regular As-As bond with added 2 H near the interface of Al2O3 on As-terminated In0.5Ga0.5As(001), 1.2 Å below the upper Al2O3/As-terminated In0.5Ga0.5As(001) interface (interface 1), in the In0.5Ga0.5As | HISS (remark: one site in one model; shallow levels aren't counted; includes a wider rearrangement of the stack) | equilibrium charge state with E_F = E_VBM of In0.5Ga0.5As: 2 e | most stable defect charge when the Fermi energy is at the bottom of the In0.5Ga0.5As conduction band: 0.00 e